Simulation summary

Within DFT (r2SCAN), the (1 0 0) facet of Pt4CuSn [C2/m, no. 12] (slab thickness = 6.6 Å) is found to have a DOS near EF (about ±0.2 eV) of 0.684 states/eV per atom. The (0 1 0) facet of Zr4Co [Ibam, no. 72] (slab thickness = 18.9 Å) was studied in DFT (PBEsol), where its DOS near EF (about ±0.2 eV) equals 1.405 states/eV per atom. Within DFT (PBEsol), the (10-10) facet of LaScPt2Ge2 [P-3m1, no. 164] (slab thickness = 3.8 Å) is found to have a DOS near EF (about ±0.2 eV) of 1.204 states/eV per atom. A (100)-oriented slab of Sc2Pt2Ga (approximately 8 Å thick, indexed in the ordered unit cell, with Al on the outermost Ga sites) was studied in HSE12s+SOC, where its DOS near EF (about ±0.2 eV) equals 0.515 states/eV per atom.